We ran r²SCAN+rVV10 on monoclinic PbWO$_{4}$I (C2/m, #12) and found that its formation energy per atom is -1.68 eV per atom.
When orthorhombic TmYCr$_{2}$O$_{8}$ (F222, #22) is calculated with r²SCAN+U shifted to the HSE06 gap, the refractive index along the a axis at 589 nm is 2.62, the refractive index along the b axis at 589 nm is 2.49 and the refractive index along the c axis at 589 nm is 2.50.
We ran r²SCAN+rVV10 on rhombohedral ordered Rb$_{0.5}$Na$_{0.5}$BCl$_{4}$ (R$\bar{3}$m, #166) and found that its d$_{NN}$(B–Cl) is 1.83 angstrom, its d$_{NN}$(Na–Cl) is 2.92 angstrom and its d$_{NN}$(Rb–Cl) is 3.59 angstrom.
We ran r²SCAN+rVV10 on CsK2Au3Bi2 (R-3m) and found that its electron density-of-states effective mass is 0.24 m_e, its 300 K effective density of conduction-band states N$_{C}$ is 3e+18 per cm³, its gap to the next-higher conduction band is 0.77 eV, its m$_{h}$* is 0.35 m_e, its density of states effective mass of holes is 2.1 m_e and its effective DOS N$_{v}$ (T = 300 K) is 7.6e+19 per cm³.
When orthorhombic NpSCl (Pmmn, #59) is calculated with r²SCAN+rVV10, the d$_{NN}$(Np–S) is 2.78 angstrom and the d$_{NN}$(Np–Cl) is 3.00 angstrom.
When Ti3NbFe4 (P4/mmm) is calculated with r2SCAN meta-GGA, the Ti 3d PDOS per atom integrated over occupied states is 2.9, the occupied Ti 3d band center relative to the Fermi level is -1.94 eV, the Nb 4d PDOS per atom integrated over occupied states is 4.3, the occupied Nb 4d band center relative to the Fermi level is -2.69 eV, the Fe 3d PDOS per atom integrated over occupied states is 6.9 and the occupied Fe 3d band center relative to the Fermi level is -2.11 eV.
We ran HSE06 hybrid DFT on triclinic C$_{22}$H$_{32}$N$_{2}$NiO$_{10}$ (P1, #1) and found that its calculated band gap is 4.54 eV.
We ran r2SCAN meta-GGA on orthorhombic Ti$_{3}$Zn$_{2}$In$_{2}$ (Cmmm, #65) and found that its C$_{11}$ is 183 GPa, its C$_{12}$ is 60.1 GPa, its C$_{13}$ is 63.1 GPa, its C$_{22}$ is 201 GPa, its C$_{23}$ is 57.7 GPa and its C$_{33}$ is 182 GPa.
We ran r²SCAN+rVV10 on triclinic ordered Na$_{0.5}$Li$_{0.5}$InCl$_{2}$ (P1, #1) and found that its electron effective mass at 9° from the b axis is 0.16 m_e, its m$_{n}$* at 4° to the bc-plane normal is 0.73 m_e and its conduction-band effective mass at 9° from the normal to the (001) plane is 1.0 m_e.
When monoclinic CsLuW$_{2}$O$_{8}$ (P2/c, #13) is calculated with r2SCAN meta-GGA, the electron density-of-states effective mass is 5.2 m_e, the 300 K effective density of conduction-band states N$_{C}$ is 3e+20 per cm³, the gap to the next-higher conduction band is 0.16 eV, the m$_{h}$* is 11 m_e, the density of states effective mass of holes is 11 m_e and the effective DOS N$_{v}$ (T = 300 K) is 9.1e+20 per cm³.
We ran r2SCAN meta-GGA on tetragonal SrCa$_{2}$Ag$_{2}$ (I4/mmm, #139) and found that its g(E$_{F}$) is 0.62 per eV per atom.
We ran r2SCAN meta-GGA on monoclinic KSmP$_{4}$O$_{12}$ (C2/c, #15) and found that its d$_{NN}$(P–O) is 1.48 angstrom, its d$_{NN}$(Sm–O) is 2.39 angstrom and its d$_{NN}$(K–O) is 2.75 angstrom.
We ran r²SCAN+U on Cs2CuHgF6 (I4/mmm) and found that its E$_{hull}$ is 0.0 meV per atom, its mass per unit volume is 6.07 g/cm³ and its formation energy with SOC is -2.307 eV per atom.
When tetragonal ordered CaPd$_{2}$Ga$_{1.5}$Al$_{0.5}$ (P$\bar{4}$m2, #115) is calculated with r2SCAN meta-GGA, the mean atomic volume is 18.6 Å³ per atom.
We ran r2SCAN meta-GGA on Hf4CoAu (P4/mmm) (remark: metallic, and in good metals electrons carry most of the heat) and found that its Pugh ratio (K/G) is 2.19, its longitudinal elastic wave velocity (v$_{l}$) is 3.95 km/s, its v$_{t}$ is 2.11 km/s, its average acoustic velocity is 2.35 km/s, its Debye temperature T$_{D}$ is 262 K and its theoretical minimum κ$_{L}$ is 0.64 W/(m·K).
We ran r2SCAN meta-GGA on 119Sn Mössbauer spectroscopy of orthorhombic Y$_{2}$Au$_{2}$Sn$_{3}$ (Cmcm, #63) and found that its site-averaged isomer shift δ$_{IS}$ (CaSnO$_{3}$ or SnO$_{2}$ reference) is 2.12 mm/s.